Formula & Space group & Functional & Result \\
\hline
YMgCu4 & F-43m, #216 & DFT (r2SCAN) & volume 15 Å³/atom \\
VB2O4 & P2_1/c, #14 & r2SCAN+U & magnetic moment 0.0 μB/atom \\
Sc5MgSi & P4/mmm, #123 & DFT (r2SCAN) & volume 23 Å³/atom \\
ScSn2Bi3 & P4/nmm & r2SCAN+rVV10 & magnetic moment 0.0 μB/atom \\
Cu2Mo2O5 & C2/m, #12 & DFT (r2SCAN) & density 6.46 g/cm³; energy above competing phases 217 meV/atom; cohesive energy 5.12 eV/atom; states at Fermi level 0.27 per eV per atom \\
CoCu2GeAs3 & C2/m, #12 & r2SCAN+rVV10 & magnetic moment 0.0 μB/atom \\
MgBeO2 & Pna2_1, #33 & DFT (r2SCAN) & volume 9 Å³/atom \\
SrTl2 & P6_3/mmc, #194 & DFT (r2SCAN) & calculated band gap 0.0 eV \\